{"formula": "Mo-doped SnO2 (P42/mnm, 6.25% of Sn sites substituted, 1.7×10²¹ cm⁻³)", "case": "periodic neutral impurities, r2SCAN lattice of the undoped host, spin-orbit coupling neglected", "xc": "TASK on r²SCAN geometries", "remark": "not checked against measurements", "calculated mean energy of the lowest majority-spin Mo d level in the gap (above the valence band edge) [eV]": 1.57, "calculated bottom of the lowest majority-spin Mo d level in the gap (above the valence band edge) [eV]": 1.50, "calculated top of the lowest majority-spin Mo d level in the gap (above the valence band edge) [eV]": 1.63, "filling of the lowest majority-spin Mo d level in the gap [%]": 100, "share on Mo of the lowest majority-spin Mo d level in the gap [%]": 77}